r2SCAN meta-GGA run on Sc2NiAs2 (space group P6_3mc) finished: 11 component of the elastic stiffness tensor in Voigt notation = 212 GPa, 12 component of the elastic stiffness tensor in Voigt notation = 92.5 GPa, 13 component of the elastic stiffness tensor in Voigt notation = 62.8 GPa, 33 component of the elastic stiffness tensor in Voigt notation = 160 GPa, 44 component of the elastic stiffness tensor in Voigt notation = 70.8 GPa
r2SCAN meta-GGA run on AgScSe2 (space group P-42_1m) finished: 11 component of the elastic stiffness tensor in Voigt notation = 98.2 GPa, 12 component of the elastic stiffness tensor in Voigt notation = 44.4 GPa, 13 component of the elastic stiffness tensor in Voigt notation = 52.9 GPa, 33 component of the elastic stiffness tensor in Voigt notation = 92.7 GPa, 44 component of the elastic stiffness tensor in Voigt notation = 35.2 GPa, 66 component of the elastic stiffness tensor in Voigt notation = 36.3 GPa
r2SCAN meta-GGA run on Ti4RhAg (space group P4/mmm) finished: 11 component of the elastic stiffness tensor in Voigt notation = 254 GPa, 12 component of the elastic stiffness tensor in Voigt notation = 76.6 GPa, 13 component of the elastic stiffness tensor in Voigt notation = 114 GPa, 33 component of the elastic stiffness tensor in Voigt notation = 169 GPa, 44 component of the elastic stiffness tensor in Voigt notation = 85.6 GPa, 66 component of the elastic stiffness tensor in Voigt notation = 55.3 GPa
r2SCAN+U+rVV10 run on C5H18N2O21Se6V3 (space group P1) finished: 44 component of the elastic stiffness tensor in Voigt notation = 11.3 GPa, 55 component of the elastic stiffness tensor in Voigt notation = 15.9 GPa, 66 component of the elastic stiffness tensor in Voigt notation = 20.7 GPa, 14 component of the elastic stiffness tensor in Voigt notation = 0.2 GPa, 15 component of the elastic stiffness tensor in Voigt notation = 1.8 GPa, 16 component of the elastic stiffness tensor in Voigt notation = 3.7 GPa
r2SCAN+rVV10 run on Ba4RhPd (space group C2/c) finished: 44 component of the elastic stiffness tensor in Voigt notation = 5.3 GPa, 55 component of the elastic stiffness tensor in Voigt notation = 10.1 GPa, 66 component of the elastic stiffness tensor in Voigt notation = 7.4 GPa, 15 component of the elastic stiffness tensor in Voigt notation = 0.1 GPa, 25 component of the elastic stiffness tensor in Voigt notation = 0.2 GPa, 35 component of the elastic stiffness tensor in Voigt notation = 0.3 GPa
r2SCAN meta-GGA run on MgMn2Se3 (space group Immm) finished: 44 component of the elastic stiffness tensor in Voigt notation = 41.4 GPa, 55 component of the elastic stiffness tensor in Voigt notation = 43.3 GPa, 66 component of the elastic stiffness tensor in Voigt notation = 41.8 GPa
r2SCAN meta-GGA run on NbPd6Cu (space group P4/mmm) finished: 11 component of the elastic stiffness tensor in Voigt notation = 241 GPa, 12 component of the elastic stiffness tensor in Voigt notation = 166 GPa, 13 component of the elastic stiffness tensor in Voigt notation = 164 GPa, 33 component of the elastic stiffness tensor in Voigt notation = 236 GPa, 44 component of the elastic stiffness tensor in Voigt notation = 102 GPa, 66 component of the elastic stiffness tensor in Voigt notation = 99.0 GPa
r2SCAN meta-GGA run on Ta5Mn4P4 (space group I4/m) finished: 16 component of the elastic stiffness tensor in Voigt notation = -3.1 GPa
r2SCAN meta-GGA run on Ni4SnSb12 (space group Im-3) finished: 11 component of the elastic stiffness tensor in Voigt notation = 142 GPa, 12 component of the elastic stiffness tensor in Voigt notation = 48.9 GPa, 44 component of the elastic stiffness tensor in Voigt notation = 25.4 GPa
r2SCAN+rVV10 run on CaInBi (space group Cmcm) finished: 11 component of the elastic stiffness tensor in Voigt notation = 73.0 GPa, 12 component of the elastic stiffness tensor in Voigt notation = 18.4 GPa, 13 component of the elastic stiffness tensor in Voigt notation = 18.7 GPa, 22 component of the elastic stiffness tensor in Voigt notation = 75.0 GPa, 23 component of the elastic stiffness tensor in Voigt notation = 25.1 GPa, 33 component of the elastic stiffness tensor in Voigt notation = 86.6 GPa
r2SCAN meta-GGA run on HfV3Ga2N2 (space group P3m1) finished: 11 component of the elastic stiffness tensor in Voigt notation = 287 GPa, 12 component of the elastic stiffness tensor in Voigt notation = 68.2 GPa, 13 component of the elastic stiffness tensor in Voigt notation = 111 GPa, 33 component of the elastic stiffness tensor in Voigt notation = 259 GPa, 44 component of the elastic stiffness tensor in Voigt notation = 129 GPa, 14 component of the elastic stiffness tensor in Voigt notation = -2.0 GPa
r2SCAN+rVV10 run on Ge4Se3S (space group P-1) finished: 44 component of the elastic stiffness tensor in Voigt notation = 17.7 GPa, 55 component of the elastic stiffness tensor in Voigt notation = 17.8 GPa, 66 component of the elastic stiffness tensor in Voigt notation = 15.6 GPa, 14 component of the elastic stiffness tensor in Voigt notation = 0.2 GPa, 15 component of the elastic stiffness tensor in Voigt notation = 0.2 GPa, 16 component of the elastic stiffness tensor in Voigt notation = 18.0 GPa
r2SCAN meta-GGA run on ScPd4Ga (space group C2/m) finished: 11 component of the elastic stiffness tensor in Voigt notation = 195 GPa, 12 component of the elastic stiffness tensor in Voigt notation = 146 GPa, 13 component of the elastic stiffness tensor in Voigt notation = 106 GPa, 22 component of the elastic stiffness tensor in Voigt notation = 177 GPa, 23 component of the elastic stiffness tensor in Voigt notation = 139 GPa, 33 component of the elastic stiffness tensor in Voigt notation = 210 GPa
r2SCAN+U+rVV10 run on C7H13FeNO9 (space group P-1) finished: 11 component of the elastic stiffness tensor in Voigt notation = 27.9 GPa, 12 component of the elastic stiffness tensor in Voigt notation = 17.3 GPa, 13 component of the elastic stiffness tensor in Voigt notation = 22.1 GPa, 22 component of the elastic stiffness tensor in Voigt notation = 65.5 GPa, 23 component of the elastic stiffness tensor in Voigt notation = 27.4 GPa, 33 component of the elastic stiffness tensor in Voigt notation = 47.2 GPa
r2SCAN+rVV10 run on C19H25NO8 (space group P1) finished: 45 component of the elastic stiffness tensor in Voigt notation = -2.4 GPa, 46 component of the elastic stiffness tensor in Voigt notation = 0.9 GPa, 56 component of the elastic stiffness tensor in Voigt notation = 1.5 GPa
r2SCAN meta-GGA run on Cs2NaMn(CN)6 (space group P21/c) finished: 11 component of the elastic stiffness tensor in Voigt notation = 23.9 GPa, 12 component of the elastic stiffness tensor in Voigt notation = 18.5 GPa, 13 component of the elastic stiffness tensor in Voigt notation = 13.7 GPa, 22 component of the elastic stiffness tensor in Voigt notation = 28.1 GPa, 23 component of the elastic stiffness tensor in Voigt notation = 13.1 GPa, 33 component of the elastic stiffness tensor in Voigt notation = 38.7 GPa
r2SCAN meta-GGA run on Mg3CdO4 (space group Pmn2_1) finished: 11 component of the elastic stiffness tensor in Voigt notation = 180 GPa, 12 component of the elastic stiffness tensor in Voigt notation = 99.4 GPa, 13 component of the elastic stiffness tensor in Voigt notation = 93.0 GPa, 22 component of the elastic stiffness tensor in Voigt notation = 179 GPa, 23 component of the elastic stiffness tensor in Voigt notation = 91.9 GPa, 33 component of the elastic stiffness tensor in Voigt notation = 158 GPa
r2SCAN meta-GGA run on LiSb3O8 (space group P2_1/c) finished: 46 component of the elastic stiffness tensor in Voigt notation = 31.0 GPa
r2SCAN meta-GGA run on HfZr5 (space group P6/mmm) finished: 11 component of the elastic stiffness tensor in Voigt notation = 179 GPa, 12 component of the elastic stiffness tensor in Voigt notation = 68.5 GPa, 13 component of the elastic stiffness tensor in Voigt notation = 47.0 GPa, 33 component of the elastic stiffness tensor in Voigt notation = 223 GPa, 44 component of the elastic stiffness tensor in Voigt notation = 44.6 GPa
r2SCAN+rVV10 run on CaB2O(OH)6·2H2O (space group P-1) finished: 24 component of the elastic stiffness tensor in Voigt notation = 1.8 GPa, 25 component of the elastic stiffness tensor in Voigt notation = 3.2 GPa, 26 component of the elastic stiffness tensor in Voigt notation = -4.7 GPa, 34 component of the elastic stiffness tensor in Voigt notation = 3.4 GPa, 35 component of the elastic stiffness tensor in Voigt notation = 4.7 GPa, 36 component of the elastic stiffness tensor in Voigt notation = -3.0 GPa
r2SCAN+U run on CrV(PO4)2 (space group P1) finished: 24 component of the elastic stiffness tensor in Voigt notation = -3.8 GPa, 25 component of the elastic stiffness tensor in Voigt notation = -1.5 GPa, 26 component of the elastic stiffness tensor in Voigt notation = -10.8 GPa, 34 component of the elastic stiffness tensor in Voigt notation = 0.8 GPa, 35 component of the elastic stiffness tensor in Voigt notation = -7.3 GPa, 36 component of the elastic stiffness tensor in Voigt notation = -9.3 GPa
r2SCAN+U run on MnGa2AsO8 (space group Cmmm) finished: 11 component of the elastic stiffness tensor in Voigt notation = 524 GPa, 12 component of the elastic stiffness tensor in Voigt notation = 43.0 GPa, 13 component of the elastic stiffness tensor in Voigt notation = 141 GPa, 22 component of the elastic stiffness tensor in Voigt notation = 314 GPa, 23 component of the elastic stiffness tensor in Voigt notation = 136 GPa, 33 component of the elastic stiffness tensor in Voigt notation = 487 GPa
r2SCAN meta-GGA run on YRhAl11 (space group C2/m) finished: 11 component of the elastic stiffness tensor in Voigt notation = 173 GPa, 12 component of the elastic stiffness tensor in Voigt notation = 64.1 GPa, 13 component of the elastic stiffness tensor in Voigt notation = 71.7 GPa, 22 component of the elastic stiffness tensor in Voigt notation = 184 GPa, 23 component of the elastic stiffness tensor in Voigt notation = 79.1 GPa, 33 component of the elastic stiffness tensor in Voigt notation = 121 GPa
r2SCAN meta-GGA run on La4Ni2Zn3 (space group P2/m) finished: 44 component of the elastic stiffness tensor in Voigt notation = 27.3 GPa, 55 component of the elastic stiffness tensor in Voigt notation = 18.0 GPa, 66 component of the elastic stiffness tensor in Voigt notation = 25.6 GPa, 15 component of the elastic stiffness tensor in Voigt notation = 2.7 GPa, 25 component of the elastic stiffness tensor in Voigt notation = 3.6 GPa, 35 component of the elastic stiffness tensor in Voigt notation = -3.3 GPa